Calculated properties

[DFT-HSE06] zinc-blende InP (F-43m), Ag on In's site: shortest Ag–P separation, defect charge 0 = 2.47 Å, Ag off-site displacement, q = 0 = 0.02 Å, shortest Ag–P separation, defect charge -1 = 2.47 Å, Ag off-site displacement, q = -1 = 0.01 Å, shortest Ag–P separation, defect charge -2 = 2.46 Å, Ag off-site displacement, q = -2 = 0.00 Å
[DFT-HSE06] InAl3P4 (P-43m), Ag on Al's site, an ordered alloy: shortest Ag–P separation, defect charge -2 = 2.48 Å, Ag off-site displacement, q = -2 = 0.01 Å